DFT results

amorphous InGaZnO4 of low density (5.24 g/cm³), Ga atom (bonded to 4 O; 3.85 Å from the defect) at an O vacancy holding one H (charge +1; as H on metal; the missing O was bonded to 1 In, 1 Ga and 1 Zn; nearest metals Zn at 1.9 Å, In at 2.2 Å, Zn at 2.7 Å, Ga at 2.9 Å and In at 3.2 Å) / DFT-r2SCAN (remark: such values missed their lab check; a learned potential made the glass; the sign means little, as η is near 1) / C_Q (e²qQ/h) of ⁷¹Ga: 17.2 MHz / quadrupolar asymmetry: 0.91
amorphous Ga-Zn oxide (Ga:Zn = 1:1), Ga atom (bonded to 4 O; 3.99 Å from the defect) at interstitial H (charge +1; as a hydroxyl; nearest metals Ga at 2.4 Å, Ga at 2.4 Å, Ga at 2.9 Å, Ga at 3.1 Å and Ga at 3.7 Å) / DFT-r2SCAN (remark: such values missed their lab check; a learned potential made the glass) / C_Q (e²qQ/h) of ⁷¹Ga: 14.5 MHz / quadrupolar asymmetry: 0.47
non-crystalline In-Ga oxide of metal composition In:Ga = 3:1, Ga atom (neighbours O at 1.80, 1.85 and 1.87 Å; H at 1.61 Å; nearest metal In at 3.02 Å; 1.61 Å from the defect) at an O vacancy holding two H (charge 0; as two H on metals; the missing O was bonded to 1 In and 2 Ga; nearest metals Ga at 1.8 Å, In at 2.2 Å, Ga at 2.5 Å, Ga at 2.9 Å and Ga at 3.5 Å) / DFT-r2SCAN (remark: such values missed their lab check; a learned potential made the glass) / C_Q (e²qQ/h) of ⁷¹Ga: 13.9 MHz / quadrupolar asymmetry: 0.61
non-crystalline In-Ga oxide of metal composition In:Ga = 1:2, Ga atom (bonded to 6 O at 1.86 to 2.24 Å), pristine structure from quench run 1 / r²SCAN with semicore states (remark: such values missed their lab check; a learned potential made the glass) / C_Q (e²qQ/h) of ⁷¹Ga: -28.6 MHz
amorphous InGaZnO_x (In/Ga/Zn molar ratio 2/2/1), Ga atom (bonded to 4 O at 1.83 to 1.87 Å), pristine structure from quench run 6 / HSE06 on r²SCAN geometries (remark: such values missed their lab check; a learned potential made the glass) / C_Q (e²qQ/h) of ⁷¹Ga: 15.4 MHz
non-crystalline Ga-Zn oxide of metal composition Ga:Zn = 5:1, Ga atom (bonded to 4 O at 1.85 to 1.87 Å) (the lower in coupling of 2 such), pristine structure from quench run 2 / LAK on r²SCAN geometries (remark: such values missed their lab check; a learned potential made the glass) / C_Q (e²qQ/h) of ⁷¹Ga: 14.4 MHz
amorphous InGaZnO_x (In/Ga/Zn molar ratio 1/4/1), Ga atom (neighbours O at 1.86, 1.87 and 1.88 Å; H at 1.62 Å; nearest metal Ga at 3.01 Å; 1.62 Å from the defect) at an O vacancy holding one H (charge -1; as H on metal; the missing O was bonded to 3 Ga; nearest metals Ga at 1.8 Å, Ga at 2.2 Å, Ga at 2.4 Å, Ga at 2.8 Å and Zn at 3.2 Å) / LAK on r²SCAN geometries (remark: such values missed their lab check; a learned potential made the glass; it may ionize in a larger cell; metals trap two of the electrons, and in HSE06 such forms are almost never as stable as charge +1) / C_Q (e²qQ/h) of ⁷¹Ga: 17.7 MHz / quadrupolar asymmetry: 0.62
amorphous In-Ga-Zn oxide (In:Ga:Zn = 1:2:1), Ga atom (bonded to 4 O; 2.39 Å from the defect) at interstitial H (charge +1; as a hydroxyl; nearest metals Zn at 2.4 Å, Ga at 2.4 Å, In at 2.4 Å, Ga at 2.8 Å and In at 2.8 Å) / HSE06 on r²SCAN geometries (remark: such values missed their lab check; a learned potential made the glass) / C_Q (e²qQ/h) of ⁷¹Ga: 21.0 MHz
amorphous Ga2O3, Ga atom (neighbours O at 1.87, 1.87 and 1.92 Å; H at 1.56 Å; nearest metal Ga at 2.85 Å; 1.56 Å from the defect) at an O vacancy holding one H (charge -1; as H on metal; the missing O was bonded to 3 Ga; nearest metals Ga at 1.5 Å, Ga at 1.7 Å, Ga at 2.2 Å, Ga at 2.9 Å and Ga at 3.4 Å) / HSE06 on r²SCAN geometries (remark: such values missed their lab check; a learned potential made the glass; metals trap two of the electrons, and in HSE06 such forms are almost never as stable as charge +1; includes a lasting rearrangement of the glass) / C_Q (e²qQ/h) of ⁷¹Ga: -22.7 MHz / quadrupolar asymmetry: 0.49
amorphous InGaZnO_x (In/Ga/Zn molar ratio 3/1/1), Ga atom (bonded to 4 O; 3.59 Å from the defect) at an O vacancy (charge 0; the missing O was bonded to 2 In and 2 Zn; nearest metals In at 1.7 Å, Zn at 2.1 Å, In at 2.2 Å, Zn at 2.6 Å and Ga at 3.2 Å) / HSE06 on r²SCAN geometries (remark: such values missed their lab check; a learned potential made the glass) / C_Q (e²qQ/h) of ⁷¹Ga: 12.7 MHz
amorphous InGaZnO_x (In/Ga/Zn molar ratio 2/1/1), Ga atom (bonded to 5 O at 1.83 to 2.25 Å), pristine structure from quench run 6 / LAK on r²SCAN geometries (remark: such values missed their lab check; a learned potential made the glass) / C_Q (e²qQ/h) of ⁷¹Ga: 21.8 MHz
non-crystalline Ga-Zn oxide of metal composition Ga:Zn = 1:5, Ga atom (bonded to 4 O; 3.86 Å from the defect) at an O vacancy holding two H (charge +2; as one H on metal and a hydroxyl; the missing O was bonded to 4 Zn; nearest metals Zn at 2.1 Å, Zn at 2.2 Å, Zn at 2.3 Å, Zn at 2.8 Å and Zn at 3.7 Å) / DFT-r2SCAN (remark: such values missed their lab check; a learned potential made the glass) / C_Q (e²qQ/h) of ⁷¹Ga: -16.5 MHz / quadrupolar asymmetry: 0.86
amorphous In-Ga-Zn oxide (In:Ga:Zn = 3:1:2), Ga atom (bonded to 4 O at 1.83 to 1.90 Å) (the lower in coupling of 2 such), defect-free, quenched sample 7 / r²SCAN with semicore states (remark: such values missed their lab check; a learned potential made the glass) / C_Q (e²qQ/h) of ⁷¹Ga: 13.6 MHz
amorphous In-Ga-Zn oxide (In:Ga:Zn = 1:1:2), Ga atom (bonded to 4 O; 3.11 Å from the defect) at interstitial H (charge -1; as H on metal; nearest metals Ga at 1.6 Å, Zn at 2.1 Å, Ga at 2.6 Å, Zn at 2.7 Å and Ga at 3.1 Å) / LAK on r²SCAN geometries (remark: such values missed their lab check; a learned potential made the glass; usually not the lowest form at this charge; the sign means little, as η is near 1) / C_Q (e²qQ/h) of ⁷¹Ga: -13.5 MHz
amorphous In-Ga oxide (In:Ga = 1:5), Ga atom (neighbours O at 1.89, 1.90, 1.93 and 2.20 Å; H at 1.55 Å; nearest metal Ga at 2.69 Å; 1.55 Å from the defect) at an O vacancy holding one H (charge -1; as H on metal; the missing O was bonded to 3 Ga; nearest metals Ga at 2.1 Å, Ga at 2.2 Å, Ga at 2.3 Å, Ga at 3.1 Å and Ga at 3.7 Å) / LAK on r²SCAN geometries (remark: such values missed their lab check; a learned potential made the glass; metals trap two of the electrons, and in HSE06 such forms are almost never as stable as charge +1; includes a lasting rearrangement of the glass) / C_Q (e²qQ/h) of ⁷¹Ga: -30.6 MHz / quadrupolar asymmetry: 0.52
non-crystalline Ga-Zn oxide of metal composition Ga:Zn = 1:2, Ga atom (bonded to 4 O; 2.93 Å from the defect) at interstitial H (charge +1; as a hydroxyl; nearest metals Zn at 2.5 Å, Zn at 2.5 Å, Zn at 2.5 Å, Zn at 2.9 Å and Ga at 2.9 Å) / DFT-r2SCAN (remark: such values missed their lab check; a learned potential made the glass) / C_Q (e²qQ/h) of ⁷¹Ga: 10.9 MHz / quadrupolar asymmetry: 0.63
amorphous Ga-Zn oxide (Ga:Zn = 2:1), Ga atom (bonded to 4 O; 3.49 Å from the defect) at an O vacancy holding one H (charge -1; as H on metal; the missing O was bonded to 3 Ga; nearest metals Ga at 1.4 Å, Ga at 1.6 Å, Ga at 2.2 Å, Ga at 3.4 Å and Zn at 3.4 Å) / DFT-r2SCAN (remark: such values missed their lab check; a learned potential made the glass; metals trap two of the electrons, and in HSE06 such forms are almost never as stable as charge +1; the sign means little, as η is near 1) / C_Q (e²qQ/h) of ⁷¹Ga: -26.4 MHz / quadrupolar asymmetry: 0.97